First-principles data

orthorhombic Zr2NbReS8 in Imm2, uniaxial ε_[001] = +1.5%, ε_⊥ = 0
functional: r2SCAN+D3(BJ)
mean distance to the nearest neighbour: 2.474 Å
shortest distance from Nb to its first shell of neighbours: 2.504 Å
longest distance from Nb to its first shell of neighbours: 2.513 Å

tetragonal Sr4Zr3O10 in I4/mmm, uniaxial ε_[110] = +2%, ε_⊥ = 0
functional: r2SCAN
mean distance to the nearest neighbour: 2.221 Å
shortest distance from Zr to its first shell of neighbours: 2.072 Å
longest distance from Zr to its first shell of neighbours: 2.105 Å

hexagonal Hf3Zr3CoBi2 in P-62m, ε_biax = +1% in the (0001) plane, all other strains zero
functional: r2SCAN
mean distance to the nearest neighbour: 2.840 Å
shortest distance from Bi to its first shell of neighbours: 3.047 Å
longest distance from Bi to its first shell of neighbours: 3.127 Å

hexagonal UPt2Sn in P6_3/mmc, ε_biax = +2.4% in the (0001) plane, all other strains zero
functional: PBEsol
mean distance to the nearest neighbour: 2.813 Å
shortest distance from Pt to its first shell of neighbours: 2.798 Å
longest distance from Pt to its first shell of neighbours: 2.843 Å

tetragonal Ag4Cu3Al in I4/mmm, fixed Pt4Cu3Al cell
functional: r2SCAN
mean distance to the nearest neighbour: 2.620 Å
mean distance from the Ag site to its 12 nearest neighbours: 2.692 Å

orthorhombic Fe2CoNiB4 in Amm2, ε_biax = +1% in the (010) plane, all other strains zero
functional: PBEsol
mean distance to the nearest neighbour: 1.971 Å
shortest distance from B to its first shell of neighbours: 1.838 Å
longest distance from B to its first shell of neighbours: 2.156 Å

In5AlN4P2 in P3m1, +2% uniaxial strain along [11-20], other dimensions held
functional: r2SCAN
mean distance to the nearest neighbour: 2.173 Å
shortest distance from N to its first shell of neighbours: 1.856 Å
longest distance from N to its first shell of neighbours: 2.236 Å

rhombohedral Ni2Se3 in R-3m, fixed Pd2Se3 cell
functional: r2SCAN+rVV10
mean distance to the nearest neighbour: 2.436 Å
mean distance from the Ni site to its 6 nearest neighbours: 2.507 Å

monoclinic Al2TeS4 in C2/m, [010]–[100] shear strain: +4.5%
functional: HSE06+D3
mean distance to the nearest neighbour: 2.294 Å
shortest distance from Al to its first shell of neighbours: 2.194 Å
longest distance from Al to its first shell of neighbours: 2.308 Å

orthorhombic Hf4Pd in Fmmm, fixed Ta4Pd cell
functional: r2SCAN
mean distance to the nearest neighbour: 2.742 Å
mean distance from the Hf site to its 14 nearest neighbours: 3.037 Å

monoclinic VRe in P2_1/m, [010]–[100] shear strain: +1.5%
functional: r2SCAN
mean distance to the nearest neighbour: 2.562 Å
shortest distance from Re to its first shell of neighbours: 2.562 Å
longest distance from Re to its first shell of neighbours: 3.072 Å

La2Si2O7 in C2/m, on the lattice of Gd2Si2O7
functional: PBEsol
mean distance to the nearest neighbour: 1.742 Å
mean distance from the La site to its 6 nearest neighbours: 2.339 Å

rhombohedral YAlCO in R-3m, uniaxial ε_[11-20] = -2.4%, ε_⊥ = 0
functional: r2SCAN
mean distance to the nearest neighbour: 2.020 Å
shortest distance from O to its first shell of neighbours: 1.810 Å
longest distance from O to its first shell of neighbours: 1.810 Å

orthorhombic HfZrO4 in Cmmm, [100]–[001] shear strain: +0.75%
functional: HSE06
mean distance to the nearest neighbour: 2.082 Å
shortest distance from O to its first shell of neighbours: 2.078 Å
longest distance from O to its first shell of neighbours: 2.104 Å

monoclinic OsGaO4 in P2_1/c, ε_biax = +1% in the (100) plane, all other strains zero
functional: r2SCAN
mean distance to the nearest neighbour: 1.947 Å
shortest distance from Os to its first shell of neighbours: 1.932 Å
longest distance from Os to its first shell of neighbours: 1.998 Å

tetragonal Au2CdGeS4 in I-42m, fixed Ag2CdGeS4 cell
functional: PBEsol
mean distance to the nearest neighbour: 2.358 Å
mean distance from the Au site to its 4 nearest neighbours: 2.478 Å